DFT results

Within LDA+SOC, TiCoPtCu (Pmmm) (at 6 GPa) is found to have an average DOS within approximately ±0.2 eV of the Fermi level of 0.234 states/eV per atom and a mean carrier speed at the Fermi energy of 3.469 10⁵ m/s.
Within QSGW, TiSiO4 (I41/a) (uniaxial strain ε = +1.5% along [110]) is found to have a calculated Eg^dir of 5.197 eV.
AgSi2Sb2As (Cc) (on the lattice of AgSi2Bi2As) was studied in DFT-PBEsol, where its average DOS within approximately ±0.4 eV of the Fermi level equals 0.205 states/eV per atom.
In5N2Sb3 (Imm2) (uniaxial strain ε = +0.8% along [010]) was studied in DFT-r2SCAN, where its a-axis length equals 3.482 Å, its b lattice parameter equals 24.73 Å, its c equals 5.491 Å, its volumetric mass density equals 6.795 g/cm³, its average distance from each atom to its closest neighbor equals 2.491 Å and its min. N–1NN distance equals 2.133 Å.